DFT results

According to HSE06 on r2SCAN geometries, an O atom (bonded to 1 Ga and 2 Zn; 2.83 Å from the defect) at interstitial H (charge -1; as a hydroxyl; nearest metals Zn at 2.5 Å, Zn at 2.5 Å, Zn at 3.2 Å, Ga at 3.6 Å and In at 3.6 Å) in InGaZnO4 (amorphous, low density, 4.75 g/cm³) (remark: such values missed their lab check; a learned potential made the glass; metals trap two of the electrons, and in HSE06 such forms are almost never as stable as charge +1) has a C_Q(¹⁷O) of -4.72 MHz. According to ωB97M-V//ωB97X-D3(BJ), gaseous WF5(SMe) (name: pentafluoro(methanethiolato)tungsten) (remark: not checked against measurements) has a first vertical ionization energy of 10.33 eV, an adiabatic ionization potential of 9.37 eV, a vertical electron affinity (VEA) of 2.77 eV, an adiabatic EA of 3.28 eV and a vertical electron detachment energy of the anion of 3.69 eV. According to HSE06, Pca2₁ HfO2 with 6.25% Be on cation sites, compensated by vacancies on 3.12% of O sites (cell and ions relaxed to zero stress, single Hf30Be2O62 SQS cell) (remark: not checked against measurements) has a Hill average of the bulk modulus, KH of 194 GPa and a G_VRH of 96 GPa. According to r2SCAN+rVV10, one H2O molecule on free-standing pristine hexagonal bilayer SiO2 (in its well within the opening) has a longest O-H bond length in the molecule of 0.969 Å, a pore expansion (mean in-plane displacement of the nearest atoms away from the guest) of 0.00 Å, a maximum atomic displacement in the sheet of 0.07 Å and a total spin magnetic moment of 0.00 μB. According to r2SCAN+rVV10//rev-vdW-DF2, *CH2CC → *CHCC + *H on the Ni/Si-terminated NiSi(111) facet (remark: not checked against measurements) has a surface reaction energy ΔE, each adsorbate in its own cell of -0.46 eV. At the r2SCAN+rVV10//rev-vdW-DF2 level, bond scission in adsorbed SiCl2F2 yielding SiClF2* + Cl* on the Si/Ti-terminated (131) plane of the C54 polymorph of TiSi2 (Miller indices for a < b < c) (remark: the same calculation in rev-vdW-DF2 missed its lab check) shows a barrier height from the adsorbed reactant to the transition state of 0.23 eV and an energy of the activated complex relative to the reactant in the gas phase of -0.55 eV. At the transition-state theory on HSE06-D3(BJ)//r2SCAN+rVV10 level, MoCl5 adsorbed on a full inhibitor layer of butylphosphonic acid (bound by BuPO3H2 + OH* → PC4H10O3* + H2O; 4.7 per nm²), less one molecule per cell, on amorphous Ta2O5 with 4.7 OH per nm² (1.27 nm² cell) (remark: not checked against measurements; one patch of a glass that a learned potential made; the reference layer relaxed to a lower form; the slab has a lower form; with estimated vibrations) shows an Arrhenius Ea for molecular desorption at 400 °C of 1.16 eV, a log10 of the rate constant for non-dissociative desorption in s⁻¹ at 250 °C of 5.7, a log10 of the rate constant for non-dissociative desorption in s⁻¹ at 400 °C of 8.2 and a log10 of the rate constant for non-dissociative desorption in s⁻¹ at 550 °C of 9.8. According to ωB97M-V//ωB97X-D3(BJ), gaseous SiH3SiH2 has a GS spin multiplicity of 2. According to HSE06 (partly with r2SCAN force constants) + T-matrix and Boltzmann transport, a H interstitial defect in zinc blende boron phosphide (defect charge -1, conc. 1E20 cm-3, temp. 300 K, relaxation-time approx., w/o free-carrier scattering) (remark: the same calculation in r2SCAN missed its lab check on dopants that give free carriers; from a small supercell, whose images affect the defect strongly) has a frequency up to which the spectral thermal conductivity integrates to 50% of κ_lat of 4.1 THz and a phonon mean free path at 50% cumulative thermal conductivity of 1000 nm. According to r2SCAN molecular dynamics, one impact of a neutral 25 eV Ar atom on bare monoclinic HfO2(-111) slab (incident along the normal, aimed at a point 0.1 Å from the highest atom, which is O, on a line that passes 0.10 Å from O at the top and 1.82 Å from Hf 0.9 Å below the top, slab at 0 K, depths below the host's highest atom, negative above it) (remark: one trajectory, not a mean) has a projectile depth position (t = 1.2 fs) of -3.32 Å, a projectile depth position (t = 7.1 fs) of -2.67 Å, a projectile depth position (t = 13.1 fs) of -2.02 Å, a projectile depth position (t = 19.7 fs) of -1.39 Å, a projectile depth position (t = 21.3 fs) of -1.26 Å and a projectile depth position (t = 35.2 fs) of -0.73 Å. According to ωB97X-D3(BJ), the product complex of the gas-phase ligand exchange WF6 + AlCl3 → WClF5 + AlCl2F (singlet) has an aluminum–fluorine distance for the bond that the reaction forms of 1.77 Å and an aluminum-fluorine bond order from Mayer analysis for the bond that the reaction forms of 0.68. At the HSE06 on r2SCAN geometries level, an O atom (bonded to 3 In and 1 Ga; 3.51 Å from the defect) at interstitial H (charge -1; as H on metal; nearest metals In at 1.8 Å, In at 2.0 Å, Ga at 2.8 Å, In at 3.0 Å and Ga at 3.7 Å) in amorphous oxide of In and Ga in the atomic ratio 3:1 (remark: such values missed their lab check; a learned potential made the glass; usually not the lowest form at this charge) shows a C_Q(¹⁷O) of 2.06 MHz. At the HISS level, a regular Ga-O bond near the interface of amorphous HfO2 on amorphous InGa3Zn2O8 (1.6 Å into the amorphous InGa3Zn2O8 from interface 2, total charge 0, reaction: among the atoms of Ga-O + H2, a step that breaks Ga-O, In-O, In-O, Hf-O, Hf-H and H-H and forms In-H, O-Hf and O-H) (remark: one path at one site in one model; a more direct path may be much lower; the reactants have a lower arrangement; not checked against measurements) shows a forward reaction barrier of 1.07 eV. At the ωB97X-D3(BJ) level, the gas-phase protolysis Ni(tmeda)Cl2 + N2H4 → Ni(NH2NH)(tmeda)Cl + HCl (tmeda: tetramethylethylenediamine) shows a H-Cl bond length in the second product (bond formed by the reaction) of 1.28 Å and a Mayer bond order of the new H-Cl bond in the second product of 0.99. At the r2SCAN level, interstitial O next to a H interstitial defect in bixbyite indium oxide (space group Ia-3) (in the q = -1 charge state) (remark: such values missed their lab check) shows an initial-state O 1s core-level shift ΔEB with respect to the perfect crystal for the atom at 0.5 Å from the defect centre of -0.29 eV, an initial-state O 1s core-level shift (CLS) in binding energy vs. pristine bulk, mean over 3 atoms 2.4 Å from the defect centre of -1.15 eV, an initial-state O 1s core-level shift (CLS) in binding energy vs. pristine bulk, mean over 3 atoms 2.7 Å from the defect centre of -0.32 eV and an initial-state O 1s core-level shift (CLS) in binding energy vs. pristine bulk, mean over 2 atoms 3.3 Å from the defect centre of -0.35 eV. According to RPBE on rescaled r2SCAN geometries, a freestanding 1.1-nm-thick (100)-oriented thin film of cobalt monosilicide (space group P213) (20 atomic planes, top and bottom Co/Si-terminated and truncated 0.87 Å above the next Co/Si plane, ordered O adatoms on the top face at a coverage of 5.2 nm⁻², 300 K, in-plane transport along the less conducting <100> axis) (remark: not checked against measurements; another spin state competes) has a ballistic conductance normalised to width of 2.92 G₀/nm, a specific ballistic conductance Gb/A of 0.203 ×10¹⁵ S/m², a ballistic conductance per unit area relative to bulk of 2.69, a relative conductivity σ/σ_bulk (constant-τ approximation, same τ for both) of 2.00 and a G↑/(G↑ + G↓) in the ballistic limit (↑ = majority spin) of 60 %.